compound & case & method & remark & result \\
\hline
otherwise clean Si(001)-2×1 & reaction SiCl2* → SiCl* + Cl* (decomposition of an adsorbed fragment; the group's Cl moves to a surface Si atom that is two bonds from its site) bridging the two atoms of one dimer (Si and Si), 2.36 nm² cell & transition-state theory on rev-vdW-DF2//r²SCAN+rVV10 & r2SCAN+rVV10 missed its lab check on barriers; a state with two lone dangling bonds may have a lower, spin-polarized form & log₁₀ of the first-order rate constant for barrier crossing at 400 °C, in s⁻¹ 8.6; log₁₀ of the first-order rate constant for barrier crossing at 600 °C, in s⁻¹ 9.5; log₁₀ of the first-order rate constant for barrier crossing at 800 °C, in s⁻¹ 10.1; log₁₀ of the first-order rate constant for barrier crossing at 1000 °C, in s⁻¹ 10.5 \\
Si0.5Ge0.5(100) 2×1 with a single H bonded to each dimer atom & etch step (*Ge)2(*SiH)GeF + HF(g) + H2O(g) → (*Ge)2GeF2 + *SiH2 + H2O(g) (HF breaking the Ge-Si dimer bond, with H2O as the proton's relay), 1.22 nm^2 surface supercell & transition-state theory on ωB97M-V//r²SCAN+rVV10 & r2SCAN+rVV10 missed its lab check on barriers; one random arrangement of the alloy & log10 of the surface reaction rate constant in s⁻¹ at 25 °C, from the adsorbed state -14.9; log10 of the surface reaction rate constant in s⁻¹ at 250 °C, from the adsorbed state -3.5; log10 of the surface reaction rate constant in s⁻¹ at 600 °C, from the adsorbed state 2.6 \\
hydroxylated monoclinic ZrO2(001), with 7.5 bridging OH per nm² & reaction O-Hf(NEtMe)3* + H2O → O-Hf(NEtMe)2(OH)* + HNEtMe (co-reactant's ligand exchange; following O-H* + Hf(NEtMe)4 → O-Hf(NEtMe)3* + HNEtMe; the grafted Hf is bonded to two O and one OH of the surface), 1.07 nm² cell & transition-state theory on HSE06-D3(BJ)//r²SCAN+rVV10 & r2SCAN+rVV10 missed its lab check on barriers; a higher saddle may lie on the way; the barrier may be largely the molecule's release from another site & log10 of the surface reaction rate constant in s⁻¹, starting from the adsorbed state, at 300 °C 5.8; log10 of the surface reaction rate constant in s⁻¹, starting from the adsorbed state, at 400 °C 6.7 \\
amorphous SiO2 with 4.1 OH per nm² & etch step (*O)3Si(OH) + HF(g) + H2O(g) → (*O)2SiF(OH) + *OH + H2O(g) (HF breaking the Si-O back bond, with H2O as the proton's relay), at a site where one Si atom starts bonded to O at 1.59, O at 1.61, O at 1.64, O at 1.65 Å, 1.45 nm² cell & transition-state theory on RPBE//r²SCAN+rVV10 & r2SCAN+rVV10 missed its lab check on barriers; one patch of a glass that a learned potential made; one site of one small amorphous model; the surface is metastable, as it has a lower form & log10 of the surface reaction rate constant in s⁻¹ at 25 °C, from the adsorbed state -12.9; log10 of the surface reaction rate constant in s⁻¹ at 250 °C, from the adsorbed state -2.6; log10 of the surface reaction rate constant in s⁻¹ at 600 °C, from the adsorbed state 2.8 \\
bare a-HfO2 slab & ligand transfer O* + TiF4 → O-TiF3* + F*, which hands F to a top Hf atom (originally bonded to 5 O), 1.19 nm^2 surface supercell & transition-state theory on ωB97M-V//r²SCAN+rVV10 & not checked against measurements; a higher saddle may lie on the way; a ligand has nearly transferred in the adsorbed state; one patch of a glass that a learned potential made & log10 of the surface reaction rate constant in s⁻¹ at 150 °C, from the adsorbed state 0.4; log10 of the surface reaction rate constant in s⁻¹ at 250 °C, from the adsorbed state 2.8; log10 of the surface reaction rate constant in s⁻¹ at 350 °C, from the adsorbed state 4.4 \\
β-Si3N4(0001) with 6.0 × 10^14 cm⁻² NH2 and 6.0 × 10^14 cm⁻² NH & etch step (*N)2(*NH)Si(NH2) + HF(g) + NH3(g) → (*N)(*NH)SiF(NH2) + *NH + NH3(g) (HF breaking the Si-N back bond (to *N), with NH3 as the proton's relay), 1.50 nm^2 surface supercell & transition-state theory on r²SCAN+rVV10 & this method missed its lab check on barriers & log10 of the surface reaction rate constant in s⁻¹ at 25 °C, from the adsorbed state -17.0; log10 of the surface reaction rate constant in s⁻¹ at 250 °C, from the adsorbed state -4.5; log10 of the surface reaction rate constant in s⁻¹ at 600 °C, from the adsorbed state 2.2 \\
H-covered 2×1 Si0.75Ge0.25(001) surface & reaction H* + H* → H2(g) (recombinative desorption) at the two atoms of one dimer (Si-H and Si-H), periodic surface cell, 2.41 nm² & transition-state theory on RPBE//r²SCAN+rVV10 & r2SCAN+rVV10 missed its lab check on barriers; one random arrangement of the alloy & log₁₀ of the first-order rate constant for barrier crossing at 400 °C, in s⁻¹ -4.9; log₁₀ of the first-order rate constant for barrier crossing at 600 °C, in s⁻¹ -0.7; log₁₀ of the first-order rate constant for barrier crossing at 800 °C, in s⁻¹ 1.9; log₁₀ of the first-order rate constant for barrier crossing at 1000 °C, in s⁻¹ 3.8 \\
GaN(10-10) with NH2 on every surface Ga and H on every surface N, one per atom & reaction N-H* + N-GaMe2* → (N)2GaMe* + CH4 (later ligand exchange; following N-H* + GaMe3 → N-GaMe2* + CH4; the grafted Ga is bonded to one N and one NH2 of the surface), periodic surface cell, 0.99 nm² & transition-state theory on r²SCAN+rVV10 & this method missed its lab check on barriers; a lower path may exist & log₁₀ of the first-order rate constant for barrier crossing at 100 °C, in s⁻¹ -9.4; log₁₀ of the first-order rate constant for barrier crossing at 200 °C, in s⁻¹ -4.8; log₁₀ of the first-order rate constant for barrier crossing at 300 °C, in s⁻¹ -1.7; log₁₀ of the first-order rate constant for barrier crossing at 400 °C, in s⁻¹ 0.4 \\
Ge(001)-(2×1)-H surface with the in-plane lattice strained +1.5% from its unstrained value & reaction H* + H* → H2(g) (recombinative desorption; both atoms leave one Ge atom) with both atoms from the first of two neighbouring top atoms that aren't dimerised (GeH-H and GeH-H), periodic surface cell, 2.64 nm² & transition-state theory on HSE06-D3(BJ)//r²SCAN+rVV10 & r2SCAN+rVV10 missed its lab check on barriers & log₁₀ of the first-order rate constant for barrier crossing at 300 °C, in s⁻¹ -1.0; log₁₀ of the first-order rate constant for barrier crossing at 400 °C, in s⁻¹ 1.2; log₁₀ of the first-order rate constant for barrier crossing at 500 °C, in s⁻¹ 2.8 \\
hydroxylated β-Ga2O3(010), with 5.8 terminal OH and 5.8 bridging OH per nm² & etch step *Ga + *OH + HF(g) → *Ga-F + H2O(g) (HF turning OH into H2O), supercell cross-section 1.37 nm² & transition-state theory on r²SCAN+rVV10 & not checked against measurements; the products lie above the transition state & log10 k (k in s⁻¹, reaction from the adsorbed state, 25 °C) 10.0; log10 k (k in s⁻¹, reaction from the adsorbed state, 250 °C) 11.2; log10 k (k in s⁻¹, reaction from the adsorbed state, 600 °C) 11.9 \\
Si(001)-2×1 surface with a single subsurface P atom beneath the reactive site, otherwise clean & reaction PH2* → PH* + H* (decomposition of an adsorbed fragment; the group's H moves to a surface Si atom that is two bonds from its site, and its P atom bonds to a surface Si atom that is two bonds from its site) at the two atoms of one dimer (Si-PH2 and Si-H), periodic surface cell, 2.36 nm² & transition-state theory on HSE06-D3(BJ)//r²SCAN+rVV10 & r2SCAN+rVV10 missed its lab check on barriers; a bare dimer is flat rather than buckled in some state & log₁₀ of the first-order rate constant for barrier crossing at 400 °C, in s⁻¹ 6.6; log₁₀ of the first-order rate constant for barrier crossing at 600 °C, in s⁻¹ 7.9; log₁₀ of the first-order rate constant for barrier crossing at 800 °C, in s⁻¹ 8.8; log₁₀ of the first-order rate constant for barrier crossing at 1000 °C, in s⁻¹ 9.4 \\
clean AlAs(110) & reaction AsH2C(CH3)3(g) → AsHC(CH3)3* + H* (dissociative adsorption; AsHC(CH3)3 goes to the Al atom and H to the As atom) at two bonded surface atoms (bare Al and bare As), 1.36 nm² cell & transition-state theory on r²SCAN+rVV10 & this method missed its lab check on barriers & log10 of the surface reaction rate constant in s⁻¹, starting from the adsorbed state, at 400 °C 4.4; log10 of the surface reaction rate constant in s⁻¹, starting from the adsorbed state, at 550 °C 6.0; log10 of the surface reaction rate constant in s⁻¹, starting from the adsorbed state, at 700 °C 7.1 \\
OH-terminated amorphous InGaZnO4 (6.9 OH/nm²) & reaction O-H* + O-Hf(NEtMe)3* → (O)2Hf(NEtMe)2* + HNEtMe (later ligand exchange; following O-H* + Hf(NEtMe)4 → O-Hf(NEtMe)3* + HNEtMe; the grafted Hf is bonded to two O of the surface), periodic surface cell, 1.16 nm² & transition-state theory on rev-vdW-DF2//r²SCAN+rVV10 & r2SCAN+rVV10 missed its lab check on barriers; a higher saddle may lie on the way; may be largely strain; one patch of a glass that a learned potential made; the products lie above the transition state & lg(k/s⁻¹), path start → TS, at 100 °C 9.0; lg(k/s⁻¹), path start → TS, at 200 °C 9.8; lg(k/s⁻¹), path start → TS, at 300 °C 10.3; lg(k/s⁻¹), path start → TS, at 400 °C 10.6 \\